CrB4 in Immm, -1.6% biaxial strain in the (001) plane
functional: HSE
computed band-gap energy: 0.00 eV

CdHfN2 in I41/amd
functional: SG4
lowest zone-center optical phonon frequency (negative if imaginary): -43.79 1/cm

Li6SbO5I in F-43m, on the lattice of Li6PO5I
functional: GGA-PBEsol
lowest zone-center optical phonon frequency (negative if imaginary): 83.28 1/cm
direction-averaged optical dielectric constant: 3.813
long-wavelength index of refraction (isotropic average): 1.953
signed birefringence (n_ε − n_ω): 0.000

BaCa2Zn in P4/mmm
functional: r²SCAN
formation enthalpy: -0.08 eV/atom

AlNiPt2 in P4/mmm
functional: r²SCAN
electronic DOS in a window of about ±0.4 eV centered on the Fermi energy: 0.514 states/eV per atom
electron spin polarization in an energy window around E_F: -44.86 %
highest zone-center phonon frequency of the computed cell: 293.7 1/cm
largest single-site spin moment (m_max): 0.670 μ_B

CaScCuTe3 in P21/m
functional: PET-OMat-S (machine-learned potential)
bulk modulus: 37 GPa

YHfRuIr in I4/mmm
functional: r²SCAN
theoretical density: 12.64 g/cm³
mean nearest-neighbour distance: 2.833 Å
a-axis lattice constant: 4.636 Å
unit-cell parameter c: 13.71 Å
average distance d_avg from Ir to the 13 nearest atoms: 3.024 Å
average distance d_avg from Ru to the 13 nearest atoms: 3.023 Å

Cu2CoI4 in I-42m
functional: GGA-PBEsol
net spin moment: 0.00 μB/atom

Rb5InC2O6F2 in Pm
functional: GGA-PBEsol
formation enthalpy: -1.88 eV/atom

RuRh4Ti5 in P4/mmm
functional: r²SCAN+rVV10
electronic DOS in a window of about ±0.2 eV centered on the Fermi energy: 1.080 states/eV per atom

ordered Mg0.5Zn0.5Se0.25Te0.75 in P-4m2, under +2.25% shear between [100] and [001]
functional: HSE
computed direct gap E_g,dir: 2.488 eV
total energy per atom referenced to zero strain: 1.040 meV/atom
shear stress component: 0.500 GPa

NbRuCu2 in P4/mmm
functional: PET-MAD-S 1.6 (machine-learned potential)
Voigt–Reuss–Hill shear modulus: 64.75 GPa
Hill Young's modulus E_H: 173.4 GPa
elastic stiffness coefficient c11: 262.6 GPa
elastic stiffness coefficient c12: 227.4 GPa
elastic stiffness coefficient c13: 112.8 GPa
elastic stiffness coefficient c33: 230.5 GPa